Formula, Symmetry, System, Method, Result
α-Al2O3, R-3c, "Ga on Al's site next to a vacancy of Al, charge -3", DFT (r2SCAN), Bader effective charge of an individual Al atom at a distance of 0.9 Å from the defect center 2.52 e; Bader effective charge of an individual O atom at a distance of 1.2 Å from the defect center -1.60 e; Bader effective charge of an individual O atom at a distance of 1.8 Å from the defect center -1.68 e; Bader effective charge of an individual O atom at a distance of 2.0 Å from the defect center -1.68 e; Bader effective charge of an individual O atom at a distance of 2.2 Å from the defect center -1.68 e; Bader effective charge of an individual O atom at a distance of 2.4 Å from the defect center -1.68 e
wurtzite AlN, "P63mc, No. 186", "S_{N} defect, charge state +1", DFT (r2SCAN), Al Bader charge averaged over 3 atoms located 2.2 Å from the center of the defect 2.38 e; Bader effective charge of an individual Al atom at a distance of 2.3 Å from the defect center 2.39 e; N Bader charge averaged over 3 atoms located 3.1 Å from the center of the defect -2.39 e; Bader effective charge of an individual Al atom at a distance of 3.1 Å from the defect center 2.40 e; N Bader charge averaged over 8 atoms located 3.2 Å from the center of the defect -2.39 e; Bader effective charge of an individual N atom at a distance of 4.9 Å from the defect center -2.41 e